DFT results

Q: What does DFT (r2SCAN) give for TaTiZrSrN₄ (R3m, No. 160)?
A: The density is 7.99 g/cm3, the formation energy ΔEcp relative to the most competing phases is 135 meV per atom, the atomisation energy per atom is 6.43 eV/atom and the total density of states (TDOS) at EF is 0.31 per eV per atom.

Task: estimate the DFT (r2SCAN) result for Be₄ZnSe₅ (I-4, No. 82).
Answer: volume per atom 18.2 Å³/atom

Task: estimate the DFT (r2SCAN) result for the (010) surface of CuAlSi2N4 (Pc).
Answer: E_vac − E_VBM 4.58 eV

Task: estimate the r2SCAN+rVV10 result for BiPb₂RbSe₄ (Pmm2, No. 25).
Answer: volume per atom 30.4 Å³/atom

Q: What does DFT (r2SCAN) give for Be₂BaO₃ (Cmcm, No. 63)?
A: The calculated energy gap is 5.67 eV.

Task: estimate the r2SCAN+rVV10 result for AlBeCsTe₃ (C2/c, No. 15).
Answer: magnetic moment per atom 0.00 Bohr magnetons per atom

Task: estimate the DFT (r2SCAN) result for TiHf₂KN₄ (Pm, No. 6).
Answer: heat of formation -1.60 eV/atom

Task: estimate the r2SCAN+rVV10 result for GaInSe₃ (P3m1, No. 156).
Answer: magnetic moment per atom 0.00 Bohr magnetons per atom

Task: estimate the DFT (r2SCAN) result for a V_N× center in Hf₈Ba₇KN₁₆ (R-3m, No. 166).
Answer: net magnetic moment of the vacancy supercell relative to the pristine supercell 0.00 Bohr magnetons

Q: What does DFT (r2SCAN) give for rhombohedral AlLaO₃?
A: The density is 6.51 g/cm3, the formation energy ΔEcp relative to the most competing phases is -69 meV per atom and the atomisation energy per atom is 6.83 eV/atom.
As measured, it has a density of 6.51 g/cm³ (pseudocubic perovskite, single crystal, 298 K).

Q: What does DFT (r2SCAN) give for the BiRh₃Mn₂(001) surface (P4/nmm, No. 129)?
A: The surface formation energy is 1.53 J m-2.

Q: What does r2SCAN+rVV10 give for Zr₉Rb₂N₉ (P4/nmm, No. 129)?
A: The density is 4.82 g/cm3, the formation energy ΔEcp relative to the most competing phases is 118 meV per atom, the atomisation energy per atom is 6.63 eV/atom and the total density of states (TDOS) at EF is 0.40 per eV per atom.